Simulation summary

When Ca2V3O9 [Cc] is calculated with r2SCAN+U, the theoretical min. direct gap is 1.68 eV. We ran hybrid DFT (HSE06) on Cu2BaTe2 [Pnma] and found that its theoretical min. direct gap is 1.23 eV. When SnGeO4 [P21/c] is calculated with hybrid DFT (HSE06), the theoretical min. direct gap is 3.05 eV. When Sr6CaHfB6O18 [R-3] is calculated with hybrid DFT (HSE06), the theoretical min. direct gap is 6.50 eV. When scheelite-type MoSrO4 [I41/a] is calculated with hybrid DFT (HSE06), the theoretical min. direct gap is 5.25 eV. We ran hybrid DFT (HSE06) on Zn2CdO3 [Cmc21] and found that its theoretical min. direct gap is 1.86 eV and its theoretical band gap with SOC is 1.85 eV. We ran hybrid DFT (HSE06) on Sn2Zn2AsP3 [C2] and found that its theoretical min. direct gap is 1.46 eV. When PdCs2As2 [Cmcm] is calculated with hybrid DFT (HSE06), the theoretical min. direct gap is 1.86 eV and the theoretical band gap with SOC is 1.46 eV. When ZrTeS [P3m1] is calculated with hybrid DFT (HSE06), the theoretical min. direct gap is 0.85 eV. When Li2SrSiO4 [P3121] is calculated with hybrid DFT (HSE06), the theoretical min. direct gap is 6.68 eV. When Ho2O3 (Ia-3) is measured, the band gap is 5.3 eV. When B-type Ho2O3 is calculated with hybrid DFT (HSE06) (remark: 4f levels left out), the theoretical min. direct gap is 5.84 eV and the theoretical band gap with SOC is 5.61 eV. When TaNbO2N2 [C2/m] is calculated with hybrid DFT (HSE06), the theoretical min. direct gap is 3.14 eV and the theoretical band gap with SOC is 3.05 eV. We ran hybrid DFT (HSE06) on V2Mn3O8 [Cmce] and found that its theoretical min. direct gap is 3.07 eV. We ran hybrid DFT (HSE06) on CrCaO3 [Pnma] and found that its theoretical min. direct gap is 2.16 eV. We ran hybrid DFT (HSE06) on Sn2Lu2O7 [Fd-3m] and found that its theoretical min. direct gap is 4.46 eV, its theoretical band gap with SOC is 4.44 eV, its ρ is 8.50 g/cm^3 and its energy above the lowest-energy combination of other phases is -21 meV per atom. We ran hybrid DFT (HSE06) on CaSr3S4 [Cmmm] and found that its theoretical min. direct gap is 3.43 eV, its theoretical band gap with SOC is 3.39 eV, its ρ is 3.39 g/cm^3 and its energy above the lowest-energy combination of other phases is 13 meV per atom.